Computed values

We ran r²SCAN+rVV10 on the reaction 2 CH3SO3* → C2H6SO3* + SO3* at a full inhibitor layer of methanesulfonic acid (bound by MeSO3H → CH3SO3* + ½ H2; 5.4 per nm²) on bare (111) face of copper (surface cell area 1.48 nm²) and found that its partial charge of the reacting Cu atom at the transition state from Bader analysis is 0.19 e, its partial charge of the reacting C atom at the transition state from Bader analysis is 0.16 e and its partial charge of the reacting S atom at the transition state from Bader analysis is 2.69 e.